We ran r2SCAN, against HSE06's band edges on interstitial Fe in wurtzite CdSe (P63mc) and found that its min(E_T − E_V, E_C − E_T) for the deepest defect level is 0.46 eV. When SrMg31Ge16 (I-43m) is calculated with B3LYP, the magnetization M is 0.00 Bohr magnetons per atom. We ran r2SCAN meta-GGA on Zr3SnO8 (Cmm2) (spin polarization neglected) and found that its enthalpy of formation is -3.22 eV atom⁻¹. When spinel CuInSnS4 (211) (Imma) is calculated with r2SCAN meta-GGA, the specific surface energy is 0.50 J m-2.